Calculated properties

crystal, case, functional, remark, segregation energy from the same sort of site in bulk CuAl2 (negative if bound) (most stable site) [eV]
θ-CuAl₂ (112)[11̄0] symmetric tilt grain boundary with Mn replacing Cu, 1.21 solute atoms per nm², r2SCAN, not checked against measurements; may include another fault beside the boundary; a lower structure may exist, -0.36